Simulation summary

hexagonal KZnP (P6_3/mmc)
functional: evGW0 from r²SCAN
evGW0 direct band gap: 2.02 eV

tetragonal KGaTe2 (I-42d)
functional: evGW0 from r²SCAN
evGW0 direct band gap: 2.69 eV

orthorhombic As2S5 (Fdd2)
functional: evGW0 from r²SCAN
evGW0 direct band gap: 3.92 eV

monoclinic Na2SeO4 (P2_1/c)
functional: evGW0 from r²SCAN
evGW0 direct band gap: 5.14 eV

MgAgAs-type TiPtGe
functional: evGW0 from r²SCAN
evGW0 direct band gap: 2.18 eV

orthorhombic ZnSnN2 (Pna21)
functional: evGW0 from r²SCAN
evGW0 direct band gap: 1.39 eV

orthorhombic LiSrSb (Pnma)
functional: evGW0 from r²SCAN
evGW0 direct band gap: 1.69 eV

monoclinic MgZn2Te3 (Cc)
functional: evGW0 from r²SCAN
evGW0 direct band gap: 3.07 eV

LiBC (P63/mmc)
functional: evGW0 from r²SCAN
evGW0 direct band gap: 2.11 eV

monoclinic ordered BeGeSb1.5P0.5 (C2)
functional: evGW0 from r²SCAN
evGW0 direct band gap: 1.10 eV

MgHfN2 (R-3m)
functional: evGW0 from r²SCAN
evGW0 direct band gap: 3.71 eV

rhombohedral ordered Ga0.5Al0.5As0.5P0.5 (R3m)
functional: evGW0 from r²SCAN
evGW0 direct band gap: 2.51 eV